Simulation summary

A dilute Ga solute in ZrGe in Fm-3m was studied in r2SCAN meta-GGA, where its gallium heat of solution equals 0.48 eV, its gallium solution energy E_sol at saturation equals 0.82 eV, its relaxation volume of the Ga solute equals -0.3 Å^3 and its change in heat of solution ΔH_sol on going from the elemental reference to saturation equals 0.34 eV.
Within r2SCAN meta-GGA, an isolated Ga solute atom in FeCoSi2 in P21 is found to have a gallium heat of solution of 0.45 eV, a gallium solution energy E_sol at saturation of 0.52 eV, a relaxation volume of the Ga solute of 3.5 Å^3 and a change in heat of solution ΔH_sol on going from the elemental reference to saturation of 0.07 eV.
Within r2SCAN meta-GGA, an isolated Ga solute atom in CsCl-type CoSi is found to have a gallium heat of solution of -0.71 eV, a gallium solution energy E_sol at saturation of -0.14 eV, a relaxation volume of the Ga solute of 2.2 Å^3 and a change in heat of solution ΔH_sol on going from the elemental reference to saturation of 0.56 eV.
A dilute Ga solute in ScGe3 in Cmcm was studied in DFT (PBEsol), where its gallium heat of solution equals 0.05 eV, its gallium solution energy E_sol at saturation equals 0.13 eV, its relaxation volume of the Ga solute equals 0.2 Å^3 and its change in heat of solution ΔH_sol on going from the elemental reference to saturation equals 0.08 eV.